* InGaO3 in Cmc21: r2SCAN (remark: doubtful: it includes the strain energy of another functional's geometry) formation energy -1.91 eV/atom
* Ta₂ZrC₃ in I4/mmm, no. 139: r2SCAN formation energy -0.84 eV/atom
* Ni₄PdCo₂ in R3m, no. 160: r2SCAN (remark: doubtful: it includes the strain energy of another functional's geometry) formation energy 0.06 eV/atom
* AlCo₂Zr in Pm-3m, no. 221: WC (remark: doubtful: it includes the strain energy of another functional's geometry) formation energy -0.43 eV/atom
* HgCd₅S₃Te₃ in Cm, no. 8: PET-OMAD-S (machine-learned potential) formation energy -0.41 eV/atom
* CdLi₂Ge in Fm-3m, no. 225: LDA (remark: doubtful: it includes the strain energy of another functional's geometry) formation energy -0.30 eV/atom
* AuCuCs₂I₆ in I4/mmm, no. 139: HSE06 formation energy -0.90 eV/atom
* GaRb₄I₅ in I4, no. 79: LDA (remark: doubtful: it includes the strain energy of another functional's geometry) formation energy -1.63 eV/atom
* Ga₃Rh₄Sc in R-3m, no. 166: HSE06 (remark: doubtful: it includes the strain energy of another functional's geometry) formation energy -1.10 eV/atom
* ZnMgS₂ in Pmn2₁, no. 31: HSE06 formation energy -1.27 eV/atom
* Ca₄Se₃ in R-3m, no. 166: SevenNet-l3i5 (machine-learned potential) formation energy -1.65 eV/atom
* Mn₇Zr₆ in R-3m, no. 166: PBEsol formation energy -0.14 eV/atom
* IrMo₃Ta₄ in Pmmm, no. 47: rVV10 (remark: doubtful: it includes the strain energy of another functional's geometry) formation energy -0.30 eV/atom
* Ga₂Sr₃As₄ in C2/c, no. 15: PET-OMAD-S+D3(BJ) (machine-learned potential) formation energy -0.89 eV/atom
* SnIn₃Au₄Cd₄ in P-43m, no. 215: r2SCAN formation energy -0.25 eV/atom
* GaAlIn₂NAs₃ in Aem2, no. 39: HSE06 (remark: doubtful: it includes the strain energy of another functional's geometry) formation energy -0.32 eV/atom
* MgBe3Po4 in P-43m: PET-MAD-S 1.6 (machine-learned potential) formation energy -0.23 eV/atom
* Cu₉AgAl₂Ni₃ in Cm, no. 8: LDA (remark: doubtful: it includes the strain energy of another functional's geometry) formation energy -0.01 eV/atom
* Hf4ZrCo5 in P4/mmm: r2SCAN (remark: doubtful) formation energy -0.41 eV/atom
* Sn₂FeZrHf₅ in Amm2, no. 38: r2SCAN formation energy -0.31 eV/atom
* PdRh4Pt3Ag4 in Cm: BEEF-vdW formation energy 0.09 eV/atom
* Pt₄S₃Se₃Te₂ in Cm, no. 8: rVV10 formation energy -0.36 eV/atom
* PdFeTe2 in P-3m1: PET-OMat-S (machine-learned potential) formation energy -0.13 eV/atom
* MoTa₂Ti₆ in P-3, no. 147: SevenNet-l3i5 (machine-learned potential) (remark: doubtful) formation energy -0.04 eV/atom
* Ni₃MnMg₂ in P6₃/mmc, no. 194: HSE06 (remark: doubtful: it includes the strain energy of another functional's geometry) formation energy -0.16 eV/atom
* ZnAgSc₄ in P4/mmm, no. 123: mBEEF (remark: doubtful: it includes the strain energy of another functional's geometry) formation energy -0.23 eV/atom
* NbTa₂Se₁₂I in P-42₁c, no. 114: r2SCAN formation energy -0.64 eV/atom
* AlInSr₃Si₂ in Imm2, no. 44: PET-MAD-S 1.6 (machine-learned potential) formation energy -0.51 eV/atom
* Zn3S2Te in P63mc: r2SCAN+D3(BJ)+SOC (remark: doubtful: it includes the strain energy of another functional's geometry) formation energy -0.78 eV/atom
* Mg3Rh3In in R-3m: PBEsol formation energy -0.43 eV/atom
* Ga₂Co₂₁B₆ in Fm-3m, no. 225: HSE06 (remark: doubtful: it includes the strain energy of another functional's geometry) formation energy -0.07 eV/atom
* Mg3Zr2 in R-3m: LDA (remark: doubtful: it includes the strain energy of another functional's geometry) formation energy 0.05 eV/atom